First-principles data

crystal	symmetry	case	functional	remark	result
baddeleyite (zirconia)	-	native Zr interstitial, charge +1, spin 1/2, about C1 symmetry, nucleus: Zr with 7 O at 2.13 to 2.29 Å and 1 Zr at 2.76 Å, 2.76 Å from the atom with the most spin	DD-PBE0 on HSE06 geometries	hardly checked against measurements for such a metal; the orbital term is left out, and may be large; the isotropic part lacks core polarization	axial ⁹¹Zr hyperfine coupling b (A∥ = a + 2b) -14.0 MHz
HfO2:Sr (Pca2₁, 3.12% cation-site substitution, 1.56% of O sites vacant for charge balance)	-	film orientation (001), biaxial strain -2%, alloy model: one Hf31SrO63 SQS, domain state: single, tensor axes: 1 = long axis, 3 = P direction from the fluorite reference	LDA	not checked against measurements	piezoelectric constant d33,f of a clamped film (along its normal) -2.44 pm/V
gas-phase reaction CH3NHCN → CH3 + NHCN	-	-	a collision-limit estimate on ωB97M(2)//PBE0-D3(BJ) with Lindemann falloff	not checked against measurements	log10 of an upper bound on the rate constant in s⁻¹ (300 °C, in 100 Pa of N2) -12.5
an isolated pair of neutral Se and Re atoms	-	lowest electronic state found, relative to the separate atoms	scalar-relativistic LDA	not checked against measurements; lacks spin-orbit coupling, which matters here	interaction energy (1.6 Å apart) 7.000 eV; interaction energy (1.8 Å apart) -1.132 eV; interaction energy (2 Å apart) -4.042 eV; interaction energy (2.2 Å apart) -4.550 eV
amorphous In-Ga oxide (In:Ga = 1:5)	-	O atom (of a hydroxyl; neighbours Ga at 1.89 Å (which has 4 O), Ga at 2.00 Å (5 O); H at 0.967 Å; 0.97 Å from the defect) at interstitial H (charge +1; as a hydroxyl; nearest metals Ga at 2.5 Å, Ga at 2.5 Å, Ga at 2.7 Å, Ga at 2.8 Å and Ga at 3.1 Å)	HSE06 on r2SCAN geometries	such values missed their lab check; a learned potential made the glass; the sign means little, as η is near 1	quadrupole coupling C_Q of ¹⁷O 7.42 MHz; field-gradient asymmetry η 0.94
amorphous MoO3 with an OH density of 4.1 nm⁻², as a model of native Mo oxide	-	bis(2,4-dimethylpentadienyl)ruthenium adsorbed, A = 1.46 nm² per cell	r2SCAN+rVV10	a structure isn't fully relaxed; includes a surface proton's move; its electronic state is in doubt; one patch of a glass that a learned potential made	change in the cell's dipole moment on adsorption (positive if its positive end points outward) 1.95 e Å
rutile SnO2	P42/mnm	Ga on Sn's site, charge +1, spin 1, about C2v symmetry, nucleus: Sn with 6 O at 2.05 to 2.09 Å, 4.86 Å from the atom with the most spin, mean of 4 alike	HSE06	the isotropic part lacks core polarization	isotropic ¹¹⁹Sn hyperfine coupling a 6.52 MHz; axial ¹¹⁹Sn hyperfine coupling b (A∥ = a + 2b) -0.34 MHz
single gas-phase pair of neutral Si and Tc atoms	-	classical trajectories on the repulsive branch of the lowest potential curve found, at the stated c.m. energy	scalar-relativistic MP2	not checked against measurements	momentum-transfer cross section (at 100 eV) 3.66 Å²; momentum-transfer cross section (at 300 eV) 2.24 Å²; momentum-transfer cross section (at 1000 eV) 1.11 Å²; momentum-transfer cross section (at 3000 eV) 0.532 Å²
amorphous SiO2 surface at a coverage of 4.1 Si-CH3 groups per nm²	-	Hf atom (bonded to 4 I, and to 2 O of the surface) of intact adsorbed HfI4, coverage = 0.69/nm2	HSE06 ΔSCF on r2SCAN+rVV10 geometries	not checked against measurements; one small patch, and a learned potential made the glass; at best metastable, as a reacted form is lower; less sure for a transition metal in a compound	core-level Hf 4f7/2 binding-energy shift (relative to Hf bonded to 4 I in gaseous HfI4) -1.48 eV
zirconium cobalt boride ZrCo3B2	P6/mmm, No. 191	-	PBEsol	not checked against measurements; the lattice has imaginary phonons at 295 K in one or more functionals	product ρλ of resistivity and mean free path (constant mean free path, along a) 23.1 ×10⁻¹⁶ Ω m²; product ρλ of resistivity and mean free path (constant mean free path, along c) 4.52 ×10⁻¹⁶ Ω m²; product ρλ of resistivity and mean free path (constant mean free path, averaged over directions) 9.75 ×10⁻¹⁶ Ω m²
HfSi2 (hafnium disilicide)	Cmcm, No. 63	interstitial O	RPBE + defect scattering theory	not checked against measurements	residual resistivity in the dilute limit (averaged over directions) 31.9 μΩ cm per at.%
α-AlF3(01-12) with one added AlF3 unit	-	reaction Al* + F* + HBr(g) → AlBr* + HF(g) at the added Al atom (originally bonded to 5 F), 1.92 nm² cell	rev-vdW-DF2//r2SCAN+rVV10	not checked against measurements	reaction energy of the ligand's uptake 0.36 eV
elementary step CH3N* → CH3* + N* at the Al/Co-terminated (110) surface of CoAl	-	-	r2SCAN+rVV10//rev-vdW-DF2	the same calculation in rev-vdW-DF2 missed its lab check; the energy of spin polarization is rev-vdW-DF2's; the slab's lower magnetic state isn't used	activation barrier from the adsorbed reactant 1.68 eV
non-crystalline In–Ga–Zn oxide with [In]:[Ga]:[Zn] = 5:1:6	-	Zn atom (bonded to 3 O; to 4 O without the defect; 3.43 Å from the defect) at interstitial H (charge -1; as a hydroxyl; nearest metals Zn at 2.4 Å, Ga at 2.5 Å, Zn at 2.6 Å, In at 2.8 Å and In at 3.0 Å)	r²SCAN	not checked against measurements; a learned potential made the glass; it may ionize in a larger cell; metals trap two of the electrons, and in HSE06 such forms are almost never as stable as charge +1; without the cell's charged background, about 0.2 eV higher per unit of positive charge; with the core hole its sign may differ	initial-state Zn 1s binding-energy shift (relative to its element's mean in the defect-free film) 0.71 eV; initial-state Zn 1s binding-energy shift (relative to the same atom without the defect) 0.51 eV
palladium telluride Pd3Te2	Cmcm, No. 63	at the r2SCAN equilibrium geometry, lattice constants ordered a < c < b	r2SCAN + SOC	-	ballistic conductance per area (across the (111) plane) 0.583 ×10¹⁵ S/m²
gas-phase reaction [FeCl3]2 → 2 FeCl3	-	-	ωB97M(2)//PBE0-D3(BJ)	a ground state's spin is unsure	dissociation enthalpy at 298 K 160.5 kJ/mol
clean Ir(111)	-	C atom (bonded to 3 H and C; C-C 1.53 Å) of intact adsorbed Ru(EtCp)2, coverage = 0.98/nm2	r2SCAN+rVV10	partly dissociated, with a bond stretched by over 18%; at best metastable, as a reacted form is lower	bond length C-H 1.09 Å; height above the adsorbate-free surface's top heavy atom 5.1 Å
monoclinic hafnium oxide	-	interstitial H adjacent to S incorporated on the O sublattice, charge -1, at a 3-fold site of O, C1 symmetry, local vibrational mode: the 2nd highest of 3	r²SCAN	-	isotope shift of the harmonic wavenumber (D in place of the defect's H) -336.0 cm-1; harmonic H/D wavenumber ratio (D in place of the defect's H) 1.386
clean Ru(0001)	-	C atom (bonded to 2 H, O and C; one of 4 alike) of intact adsorbed Si(OEt)4, coverage = 0.99/nm2	RPBE ΔSCF on r2SCAN+rVV10 geometries	not checked against measurements; the hole is probably overscreened in this small cell	core-level C 1s binding-energy shift (relative to C bonded to 2 H, O and C in gaseous Si(OEt)4, after adding the adsorbate-free surface's work function) -0.29 eV
TiO2 with a rutile-type crystal structure	-	(110) film strained 25% of the way to the lattice of WO2, space group Imma, the ideal rutile cell's axes a ≤ b	PBEsol	the same calculation in r2SCAN+rVV10 missed its lab check; r2SCAN+rVV10 missed a lab check of how strain shifts anatase's soft mode; undoped rutile TiO2 comes out much too soft	soft-mode frequency along a 105 cm-1; soft-mode frequency along b 105 cm-1; soft-mode frequency along c 92 cm-1; soft-mode share of the ionic permittivity along a 0.17; soft-mode share of the ionic permittivity along b 0.17; soft-mode share of the ionic permittivity along c 0.28
t-Hf0.5Zr0.5O2 (112) slab in vacuum (P42/nmc, 8 cation layers)	-	indexed using lattice parameters 3.6, 3.6 and 5.2 Å, Hf planes alternating with Zr planes, 3 exchange(s) of type O → 2 F per 37 Å² on each of the two surfaces	r2SCAN+rVV10	not checked against measurements; the film left that phase as it relaxed, and what it became depends on the search	change from the bulk in the spacing between cation layers 1 and 2 (counted from the surface, mean of both faces) -5.0 %; change from the bulk in the spacing between cation layers 2 and 3 (counted from the surface, mean of both faces) 10.2 %; change from the bulk in the spacing between cation layers 3 and 4 (counted from the surface, mean of both faces) -2.6 %; change from the bulk in the spacing between cation layers 4 and 5 (counted from the surface, mean of both faces) 5.9 %
(110) surface of tungsten, initially bare, with 4.7 fluorine atoms added per square nanometer	-	recoil ejection of F from the surface, T = 0 K, cell area A = 0.85 nm², E_recoil = 5.708 eV, outward and ⊥ surface, outermost F bound to 2 substrate W atoms, single trajectory	r2SCAN molecular dynamics	may be off, as the trajectory didn't conserve energy well	gain in potential energy (at 7.31 fs) 1.07 eV; gain in potential energy (at 15.82 fs) 2.55 eV; gain in potential energy (at 24.42 fs) 3.50 eV; gain in potential energy (at 37.1 fs) 4.24 eV; gain in potential energy (at 52.54 fs) 4.51 eV; gain in potential energy (at 67.38 fs) 4.61 eV
polar orthorhombic (Pca21) HfO2 with Ba on 6.25% of the cation sites and Mo on 6.25% of the cation sites	-	σ = 0, Hf28Ba2Mo2O64 SQS (one configuration), monodomain, direction 1 = longest axis, direction 3 = +P defined from the fluorite structure	PBEsol	not checked against measurements	piezoelectric constant e33 -2.06 C/m²; piezoelectric constant e31 -3.14 C/m²; piezoelectric constant e32 -1.76 C/m²; piezoelectric constant e15 -0.31 C/m²; piezoelectric constant e24 0.69 C/m²
Ti substituting for Ni at the (011) twin boundary in MnP-type NiSi	-	substituting for Ni 3.1 Å from the boundary plane, one solute atom per 0.66 nm²	r²SCAN	not checked against measurements	segregation energy from a substitutional site in bulk NiSi (negative if bound) 0.09 eV
amorphous Si3N4 (NH2: 4.3 nm⁻², NH: 4.3 nm⁻²)	-	Br atom (no bond to the surface; accepting 3 H bonds from N) of reacted HBr (split into Br (with no bond to the surface) and H (on N)), coverage = 0.86/nm2	r2SCAN on r2SCAN+rVV10 geometries	one small patch, and a learned potential made the glass; the surface is metastable, as it has a lower form; other products may be lower	Bader charge of Br (ground state) -0.78 e; Bader charge of Br (with the core hole, counting its charge) 0.04 e; adsorbate's gain of Bader electrons with the core hole (which overstates the charge transfer) 0.18
gas-phase silylation MoHCp(CO)3 + SiH4 → Mo(SiH3)Cp(CO)3 + H2	-	-	transition-state theory with Eckart tunneling on ωB97M-V//ωB97X-D3(BJ)	not checked against measurements; part of the path wasn't followed, so the barrier may be higher	log10 of the reaction probability per collision (100 °C, high-pressure limit) -30.6; log10 of the reaction probability per collision (200 °C, high-pressure limit) -24.8; log10 of the reaction probability per collision (300 °C, high-pressure limit) -21.1; log10 of the reaction probability per collision (400 °C, high-pressure limit) -18.4
CH2C(CH)NC(CH3)NC(CH2)CH2* → CH2C(CH2)NC(CH3)NCCH2* + CH* step on the Ni-terminated (100) facet of δ-Ni2Si, indexed with b < a < c	-	-	RPBE//rev-vdW-DF2	not checked against measurements	reaction energy (each species adsorbed separately) 0.83 eV
non-crystalline In–Ga–Zn oxide with [In]:[Ga]:[Zn] = 1:3:6	-	O atom (bonded to 4 Zn; 3.30 Å from the defect) at an O vacancy holding one H (charge -1; as H on metal; the missing O was bonded to 1 Ga and 3 Zn; nearest metals Ga at 1.8 Å, Zn at 1.9 Å, Zn at 2.2 Å, Zn at 2.6 Å and Zn at 3.3 Å)	r²SCAN	such values missed their lab check; a learned potential made the glass; metals trap two of the electrons, and in HSE06 such forms are almost never as stable as charge +1	quadrupole coupling C_Q of ¹⁷O -1.46 MHz; field-gradient asymmetry η 0.68
non-crystalline In–Ga–Zn oxide with [In]:[Ga]:[Zn] = 4:2:3	-	O atom (bonded to 1 In, 2 Ga and 1 Zn; 3.23 Å from the defect) at an O vacancy (charge +2; the missing O was bonded to 2 In and 1 Ga; nearest metals In at 2.3 Å, In at 2.3 Å, Ga at 2.4 Å, Zn at 2.6 Å and Zn at 3.4 Å)	r²SCAN	such values missed their lab check; a learned potential made the glass; the sign means little, as η is near 1	quadrupole coupling C_Q of ¹⁷O 1.98 MHz; field-gradient asymmetry η 0.96
rutile TiO2 with 1 Al for Ti and 1 interstitial H in 8 formula units	-	lowest arrangement found, (001) film at +2% biaxial strain, space group P1, the ideal rutile cell's axes a ≤ b, single domain at 0 K and fixed strain	PBEsol	the same calculation in r2SCAN+rVV10 missed its lab check; the cell is polar, so this may be a frozen ferroelectric's response; undoped rutile TiO2 comes out much too soft	permittivity between fields of ±1 MV/cm (normal to the film) 164; polarization induced by 1 MV/cm (normal to the film, in the stiffer sense) 13.70 μC/cm²; energy density stored at 1 MV/cm (normal to the film, in the stiffer sense) 6.32 J/cm³
clean Cu(111)	-	reaction AlCl3 → AlCl2* + Cl*, A = 0.88 nm² per cell	r2SCAN+rVV10	this method missed its lab check on barriers	activation barrier (from the adsorbed state) 0.18 eV; transition-state energy (relative to the separated reactants) -1.44 eV
bare CoSi2(111), ending in a Si-Co-Si trilayer	-	Cl atom (bonded to B, and to Si of the surface; one of 3 alike) of intact adsorbed BCl3, coverage 0.91 per nm²	PBEsol ΔSCF on r2SCAN+rVV10 geometries	its lab check passed, but had no case like this; at best metastable, as a reacted form is lower	core-level Cl 2p3/2 binding energy (from the Fermi level, calibrated to one measured line) 199.41 eV